| compound | space group | system | functional | moment within spheres of topmost atoms (Cu) [μB] |
|---|---|---|---|---|
| Cu4O3 | I41/amd | (100) surface, ending in half a plane of Cu over Cu2O3 | DFT (r2SCAN) | 0.06 |